rev-vdW-DF2 gives loss of one Br atom from adsorbed SiHBr2 to the surface, forming SiHBr* and Br*, on Si-terminated WSi2(112) in the tetragonal phase (remark: not checked against measurements; the surface itself rearranges) a ΔE of reaction with adsorbates at infinite separation of -0.49 eV. optB88-vdW//rev-vdW-DF2 predicts that CCHC(a) → CHC(a) + C(a) on Ru(0001) precovered with 3.9 × 10¹⁴ O atoms/cm² (1.02 nm² cell) (remark: not checked against measurements) has a ΔE of reaction with adsorbates at infinite separation of 0.53 eV. r²SCAN+rVV10 predicts that the reaction [C2H3O2]* + Hf(MeCp)2Me(OMe) → Me* + [C2H3O2]Hf(MeCp)2(OMe) (Hf(MeCp)2Me(OMe) = methoxo(methyl)bis(methylcyclopentadienyl)hafnium) at a full inhibitor layer of acetic acid (bound by AcOH + NH2* → C2H3O2* + NH3; 4.3 per nm²), less one molecule per cell, on non-crystalline Si3N4 with 4.3 surface NH2 and 4.3 surface NH per square nanometer (1.16 nm² cell) (remark: not checked against measurements; its edge-sharing tetrahedra may be unusually reactive; one patch of a glass that a learned potential made; the slab has a lower form) has a ΔE, separated reactants → adsorbed products of -1.49 eV and a reaction energy from the separated reactants to the separated products of -0.67 eV. RPBE//rev-vdW-DF2 predicts that the reaction Al(N(CH3)2)(acac)* → Al(N(CH3)2)* + acac* on Al-terminated θ-CuAl2(001) (acac: acetylacetonate) (remark: this method puts whole depositions too far uphill; the surface itself rearranges) has a ΔE of reaction with adsorbates at infinite separation of 0.40 eV. ωB97M-V//r²SCAN+rVV10 gives the reaction O-H* + SiH4 → O-SiH3* + H2 on amorphous SiO2 surface with an OH density of 4.1 nm⁻² (1.45 nm² cell) (remark: not checked against measurements; one patch of a glass that a learned potential made; the slab has a lower form) a ΔE, separated reactants → adsorbed products of -0.89 eV, a reaction energy from the separated reactants to the separated products of -0.85 eV and a ΔE_des (gaseous product) of 0.03 eV. RPBE//rev-vdW-DF2 predicts that CH3CH(CH3)NCHCHNC(CH3)CH3* → CH3CH(CH3)NCHCHNC(CH2)CH3* + H* on Ni/Si-terminated NiSi(111) (remark: not checked against measurements; the surface itself rearranges) has a ΔE of reaction with adsorbates at infinite separation of -0.84 eV. RPBE//r²SCAN+rVV10 gives the reaction MoCp2H2 → MoH2(C5H5)* + C5H5* (MoCp2H2 = bis(cyclopentadienyl)dihydridomolybdenum) on clean TiN(100) surface (1.16 nm² cell) (remark: not checked against measurements) a ΔE, separated reactants → adsorbed products of 0.17 eV. r²SCAN+rVV10//rev-vdW-DF2 predicts that the surface reaction C2H4* → CH2CH* + H* on the Si-terminated MnP-type RhSi(011) surface (axes b < a < c) (remark: not checked against measurements) has a ΔE of reaction with adsorbates at infinite separation of 0.35 eV. optB88-vdW//rev-vdW-DF2 predicts that the reaction HCOO* → CO2* + H* on Ir(111) (remark: not checked against measurements) has a ΔE of reaction with adsorbates at infinite separation of 0.19 eV. rev-vdW-DF2 gives CCHCHCHCCHCHC* → CHCHCHC* + CCHCHC* on Rh(111) precovered with 4.0 N atoms/nm² (1.01 nm² cell) (remark: not checked against measurements; the layer rearranges into a higher form than its reference, and a lower one may exist) a ΔE of reaction with adsorbates at infinite separation of 0.51 eV. rev-vdW-DF2 predicts that NHCHCHNH* → NHCHCHN* + H* on Al/Ni-terminated NiAl(110) (remark: not checked against measurements) has a ΔE of reaction with adsorbates at infinite separation of -0.31 eV. RPBE//rev-vdW-DF2 gives the dissociation of adsorbed HCOOH into adsorbed CHOH and O on Ni(111) (remark: not checked against measurements) a ΔE of reaction with adsorbates at infinite separation of 0.46 eV. r²SCAN+rVV10 predicts that the reaction O-H* + MoO2Br2 → O-MoO2Br* + HBr at a full inhibitor layer of aniline (bound by aniline + OH* → C6H6N* + H2O; 4.5 per nm²), less one molecule per cell, on amorphous Al2O3 surface with an OH density of 7.2 nm⁻² (1.11 nm² cell) (remark: not checked against measurements; one patch of a glass that a learned potential made; the slab has a lower form) has a reaction energy from the separated reactants to the separated products of 0.68 eV. optB88-vdW//rev-vdW-DF2 gives the reaction CH3NH2* → CH3* + NH2* on Si-terminated IrSi(011) (axes b < a < c) (remark: not checked against measurements) a ΔE of reaction with adsorbates at infinite separation of -0.70 eV. RPBE//r²SCAN+rVV10 gives the etch step *ZrBr + HBr(g) → *ZrBr-Br + H (on 1 O) (HBr splitting its H-Br bond; once the site has reacted with 1 HBr) on bare monoclinic ZrO2(-111) (1.33 nm² cell) (remark: not checked against measurements; other bonds change too; the product isn't quite the equation's) a product energy with respect to the separated reactants of -0.40 eV. rev-vdW-DF2//r²SCAN+rVV10 gives the reaction tBuCOOH → O2CtBu* + H* (by O-H scission; tBuCOOH = pivalic acid) on bare Cu(111) surface (0.88 nm² cell) (remark: not checked against measurements) a ΔE, separated reactants → adsorbed products of -0.85 eV. r²SCAN+rVV10//rev-vdW-DF2 predicts that the dissociation of adsorbed CH3 into adsorbed CH2 and H on Mo(111) (remark: not checked against measurements) has a ΔE of reaction with adsorbates at infinite separation of -0.08 eV. RPBE//rev-vdW-DF2 gives cleavage of hydrogen from surface-bound AlH(CH3)2I, with Al(CH3)2I and H both staying adsorbed, on Al3Ta(110) terminated by aluminum (remark: this method puts whole depositions too far uphill) a ΔE of reaction with adsorbates at infinite separation of 0.27 eV. rev-vdW-DF2 gives the dissociation of Ta(NH)F4* into Ta(NH)F3* and F* on N-terminated ε-TaN(10-11) (remark: this method puts whole depositions too far uphill) a ΔE of reaction with adsorbates at infinite separation of -1.17 eV. r²SCAN+rVV10//rev-vdW-DF2 gives the dissociation of adsorbed CCO into adsorbed C2 and O on W(110) (remark: not checked against measurements) a ΔE of reaction with adsorbates at infinite separation of -2.57 eV. optB88-vdW//rev-vdW-DF2 predicts that the reaction cyclo[C(CH2CH3)CH2CH2CH2CH2]* → cyclo[C(CH2CH3)CH2CH2CH2CH]* + H* on Al/Co-terminated CoAl(110) (remark: not checked against measurements) has a ΔE of reaction with adsorbates at infinite separation of -0.82 eV. RPBE//rev-vdW-DF2 gives the reaction Co(Me-amd)2* → Co(CH3NC(CH2)NCH3)(Me-amd)* + H* on Si-terminated CoSi2(111) (Me-amd: N,N'-dimethylacetamidinate) (remark: this method puts whole depositions too far uphill) a ΔE of reaction with adsorbates at infinite separation of 0.05 eV. r²SCAN+rVV10//rev-vdW-DF2 gives the reaction Al(CH3)* → Al* + CH3* on Al/Ir-terminated IrAl(110) (remark: this method puts whole depositions too far uphill) a ΔE of reaction with adsorbates at infinite separation of 0.93 eV. RPBE//rev-vdW-DF2 predicts that the reaction (Cp)* → cyclo[CCHCHCHCH]* + H* on Si-terminated TiSi(210) (axes b < c < a) (remark: not checked against measurements) has a ΔE of reaction with adsorbates at infinite separation of 0.29 eV.